| Formula | Case | Method | Remark | Result |
|---|---|---|---|---|
| C in place of Ge or Si at the interface of Si0.75Ge0.25 on Si(110) | 1.19×10¹⁴ per cm² | r2SCAN meta-GGA | the alloy is an ordered stand-in | energy with respect to the main interfacial site when replacing Si in the silicon interior 0.07 eV; substitutional impurity energy in the fifth atomic plane of silicon, referenced to the principal interfacial site 0.06 eV; E_rel (substitutional, Si atomic layer 3, main interface site = 0) 0.04 eV; dopant energy on the Si lattice site in the second Si atomic layer from the interface, relative to the primary interface site 0.01 eV; relative energy when substituting for Si in the first Si atomic layer (main interface site = 0) 0.00 eV; energy of the Si-site substitutional defect in the first atomic layer on the Si₀.₇₅Ge₀.₂₅ side, relative to the primary interface site 0.01 eV |
| Ge in place of Si at the interface of NiSi2(110) on Si(110) | 1.59×10¹⁴ per cm² | r2SCAN meta-GGA | an idealized interface; this method failed its lab check | energy with respect to the main interfacial site when replacing Si in the silicon interior 0.02 eV; substitutional impurity energy in the fifth atomic plane of silicon, referenced to the principal interfacial site 0.02 eV; E_rel (substitutional, Si atomic layer 3, main interface site = 0) 0.02 eV; dopant energy on the Si lattice site in the second Si atomic layer from the interface, relative to the primary interface site 0.00 eV; relative energy when substituting for Si in the first Si atomic layer (main interface site = 0) 0.08 eV; energy change on moving the impurity from the main interface site to the Si site in the bulk of NiSi₂ 0.48 eV |